Within r2SCAN ΔSCF, the Be-Mg pair (BeSi–MgSi) in 4H-silicon carbide (4H polytype, charge -2, on the Si site with 4 C at 1.88 to 1.89 Å, atom: Be with 4 C at 1.77 to 2.11 Å, part of the defect) (remark: such values missed their lab check, which had only other elements; the ground state's spin is unsure) is found to have a core-level Be 1s binding-energy shift (relative to Be on Si's site at charge -2) of 0.22 eV.
An interstitial Be atom (Be_{i}) in wurtzite gallium nitride [P63mc, hexagonal] (charge +2, atom: Be with 3 N at 1.68 Å and 6 Ga at 2.26 to 2.60 Å, part of the defect) was studied in PBEsol ΔSCF on r2SCAN geometries (remark: such values missed their lab check, which had only other elements), where its core-level Be 1s binding-energy shift (relative to Be on Ga's site at charge -1) equals 2.67 eV.